First-principles data

1. amorphous In-Ga-Zn-O (In:Ga:Zn = 2:1:1), In atom (bonded to 5 O; 2.79 Å from the defect) at interstitial H (charge -1; as a hydroxyl; nearest metals Zn at 2.5 Å, Zn at 2.6 Å, In at 2.6 Å, In at 2.8 Å and Ga at 2.8 Å): DFT (r2SCAN) (remark: not checked against measurements; a learned potential made the glass; metals trap two of the electrons, and in HSE06 such forms are almost never as stable as charge +1; includes a lasting rearrangement of the glass; without the cell's charged background, about 0.2 eV higher per unit of positive charge; with the core hole its sign may differ) initial-state chemical shift of the In 1s binding energy from its mean in the defect-free film 0.10 eV, initial-state ΔBE(In 1s) vs. the same atom without the defect 0.18 eV
2. thermal ALD of NbSi2 on Si-terminated NbSi2(10-12) from NbCl5, then SiH4, then H2, doses: 10 Pa for 2 s then 100 Pa for 10 s then 100 Pa for 10 s, with 5 s purges: a mean-field microkinetic model on RPBE//rev-vdW-DF2 (worse than guessing on published processes) (remark: this model missed its lab check; some by-products' volatility is assumed; saturation is unsure, as dense layers rebuild the surface; self-limited growth) net Nb growth per cycle at 200 °C 0.55 atoms/nm², net Si growth per cycle at 200 °C 1.1 atoms/nm², net Nb growth per cycle at 300 °C 3.6 atoms/nm², net Si growth per cycle at 300 °C 7.3 atoms/nm²
3. wurtzite AlN (10-10) slab model (space group P63mc, 6 cation layers, no substrate), 2×1 slab model with a 31 Å² cross section, 1 H2O added to each of its two faces: r2SCAN+rVV10 (remark: not checked against measurements) ⟨M–N⟩ bond length of 3-coordinated surface N atoms 1.82 angstrom, mean Bader charge of 3-coordinate nitrogen at the surface -2.34 e, ⟨M–N⟩ bond length of 4-coordinated surface N atoms 1.91 angstrom, mean Bader charge of 4-coordinate nitrogen at the surface -2.40 e, average M–NH2 bond length for surface NH2 coordinated to 2 cations 2.05 angstrom, mean Bader charge qB of surface NH2 species shared by 2 metal centres -0.81 e
4. clean TiN(100) surface, dicarbonyl(methylcyclopentadienyl)(nitrosyl)molybdenum adsorbed on a full inhibitor layer of bis(dimethylamino)dimethylsilane (bound by SiMe2(NMe2)2 → SiC4H12N* + C2H6N*; 1.1 per nm²), less one molecule per cell,, simulation cell cross-section 1.78 nm²: r2SCAN+rVV10 (remark: not checked against measurements; its electronic state is in doubt) molecular E_ads, negative for exothermic adsorption -3.07 eV